Computed values

SevenNet-l3i5 (machine-learned potential) run on Mg3CdZn2O6 (P3m1, #156), -1% biaxial strain parallel to (0001) finished: strain energy per atom = 1.396 meV/atom, mean in-plane stress (negative in compression) = -1.740 GPa
PBEsol+D3(BJ)-ATM run on fluorite thorium(IV) oxide, -1% biaxial strain parallel to (001) finished: strain energy per atom = 3.760 meV/atom, mean in-plane stress (negative in compression) = -4.293 GPa
MACE-MPA-0 (machine-learned potential) run on rutile-type CaBr2 (P42/mnm), +2% uniaxial strain along [110] finished: strain energy per atom = 1.647 meV/atom, uniaxial stress (+ tensile, − compressive) = 0.752 GPa
PET-OMAD-S+D3(BJ) (machine-learned potential) run on SnSi4C5 (R3m), +3.6% biaxial strain in the (11-20) plane, other dimensions held finished: strain energy per atom = 43.34 meV/atom, mean in-plane stress (negative in compression) = 16.00 GPa
GGA-PBEsol run on HfZr2Ti2N5 (R3m, #160), -0.75% biaxial strain parallel to (0001) (remark: doubtful) finished: strain energy per atom = 1.940 meV/atom
PET-OMAD-S (machine-learned potential) run on hexagonal diamond elemental silicon, +0.5% biaxial strain parallel to (10-10) finished: strain energy per atom = 0.571 meV/atom, mean in-plane stress (negative in compression) = 0.901 GPa
GGA-PBEsol run on SnO (tin(II) oxide), atomically thin sheet, in-plane strain: +6%, biaxial finished: strain energy per atom = 51.02 meV/atom, average in-plane stress (tensile positive) = 3.192 N/m
GGA-PBEsol run on hcp La (P63/mmc), -1.6% biaxial strain in the (0001) plane (remark: doubtful) finished: strain energy per atom = 2.590 meV/atom
PET-OMAD-S (machine-learned potential) run on Si5Ge2Sn3 (R3m), -4.5% biaxial strain in the (0001) plane, other dimensions held finished: strain energy per atom = 47.46 meV/atom, mean in-plane stress (negative in compression) = -7.607 GPa
GGA-PBEsol run on monoclinic zirconium(IV) oxide (P21/c, #14), +2% biaxial strain parallel to (001) finished: strain energy per atom = 10.99 meV/atom, mean in-plane stress (negative in compression) = 7.496 GPa
GGA-PBEsol run on HfZrO4 (hafnium zirconate) (P21/m, #11), -0.5% uniaxial deformation along [100] finished: strain energy per atom = 0.343 meV/atom, uniaxial stress (+ tensile, − compressive) = -1.590 GPa
CHGNet 0.3.0+D3(BJ) (machine-learned potential) run on Rb4TiPtBr12 (P-3m1, #164), -0.8% biaxial strain parallel to (0001) finished: strain energy per atom = 0.334 meV/atom, mean in-plane stress (negative in compression) = -0.234 GPa
rigid-ion Morse (force field) run on SrCaCo2O4 (I4/mmm, #139), +0.75% biaxial strain parallel to (110) (remark: doubtful: it relaxed to a cell whose proportions differ from the given one's by over 8%) finished: strain energy per atom = 0.717 meV/atom, mean in-plane stress (negative in compression) = 1.146 GPa
PET-OMAD-S (machine-learned potential) run on Sc3AlN4 (R-3m, #166), +1% uniaxial deformation along [11-20] finished: strain energy per atom = 1.215 meV/atom, uniaxial stress (+ tensile, − compressive) = 3.699 GPa
PET-OMAD-S (machine-learned potential) run on CsTlCl3 (cesium thallium trichloride) (Fm-3m, #225), +1% uniaxial deformation along [110] finished: strain energy per atom = 0.104 meV/atom, uniaxial stress (+ tensile, − compressive) = 0.091 GPa
GGA-PBEsol run on PbSnSe2 (R-3m, #166), +3.6% uniaxial deformation along [11-20] finished: strain energy per atom = 6.415 meV/atom, uniaxial stress (+ tensile, − compressive) = 2.113 GPa